Simulation summary

## monoclinic ordered Ta0.25Nb0.75N in C2, No. 5, C2 configuration, 38% heteroatomic pairs
DFT-PBEsol results
volume per atom: 10.6 Å^3/atom

## CdGeCl6, sheet
DFT-PBEsol results
E_vac − E_CBM: 5.00 eV

## rhombohedral InAgTe2 in R3m, No. 160, under biaxial strain of -0.8% in the (11-20) plane
DFT-PBEsol results
c-axis lattice parameter: 19.18 Å
mass per unit volume: 7.499 g/cm^3
average nearest-neighbor distance: 2.845 Å
shortest center-to-vertex distance in the Te coordination polyhedron: 2.759 Å
distance from tellurium to the furthest atom in its first coordination sphere: 2.970 Å
strain along the (11-20) plane normal: 1.110 %
experiment: unstrained InAgTe2 (chalcopyrite, I-42d): density 6.05 g/cm³ (298 K)

## gamma-Nb5Si3, P = 6 GPa
DFT-PBE results
D(E) averaged from about 0.4 eV below to about 0.4 eV above E_F: 0.685 states/eV per atom

## Ge3Si3N8 in Imm2, +1.5% biaxial strain in the (001) plane
HSE06@PBE results
calculated E_gap: 3.47 eV

## hexagonal ordered Hg0.5Cd0.5Te in P63mc, No. 186
r2SCAN+rVV10 results
remark: doubtful: it includes the strain energy of another functional's geometry
heat of formation: -0.32 eV/atom

## monoclinic SnCaNa2O4 in C2/m, No. 12, under biaxial strain of -1.6% in the (010) plane
DFT-PBEsol results
E(ε) − E(0): 3.923 meV per atom
average in-plane stress (tensile positive): -2.931 GPa

## L12 Ni3Ge in Pm-3m
DFT-PBEsol results
remark: without LO-TO splitting
maximum zone-center phonon frequency (no LO-TO splitting): 301 cm⁻¹